Simulation summary

Compound & Symmetry & Case & Method & Resistivity ρ at 300 K [μΩ-cm] & experiment \\
\hline
beta-lithium aluminide & Fd-3m & +1.5% biaxial strain parallel to (110) & DFT (r2SCAN) & 38.0 & unstrained LiAl (NaTl type, Fd-3m): resistivity 10 μΩ cm (approximate value) \\
Zr2GaN & P63/mmc & on the lattice of Ti2GaN & DFT (PBEsol) & 18.3 & - \\